First-principles data

| compound | symmetry | case | functional | remark | top zone-centre optical mode [cm^-1] |
|---|---|---|---|---|---|
| ZrBeSi | P63/mmc, no. 194 | +0.75% biaxial strain in the (10-10) plane | PBEsol | without LO-TO splitting | 675 |
| TaSe2 | - | atomically thin sheet, +0.75% uniaxial strain along a shortest lattice vector | PBE | without LO-TO splitting | 251 |
| MoRu | P-6m2 | +1.6% biaxial strain in the (0001) plane, other dimensions held | PET-MAD-S 1.6 (machine-learned potential) | without LO-TO splitting | 131 |
| ordered BeIr2Ga0.5Al0.5 | R-3m, no. 166 | - | PET-OMat-S (machine-learned potential) | without LO-TO splitting | 375 |